First-principles data

We ran r²SCAN on Y2Co2Ga in C2/c and found that its bulk modulus B is 90 GPa.

When Ti5NbAl6 in Immm is calculated with GGA-PBEsol, the bulk modulus B is 126 GPa.

We ran GGA-PBEsol on cubic TiSrO3 in Pm-3m and found that its bulk modulus B is 186 GPa. When it is measured, the bulk modulus is 177 GPa (cubic perovskite, 298 K).

When SrMgAu in Pnma is calculated with GGA-PBEsol, the bulk modulus B is 46 GPa.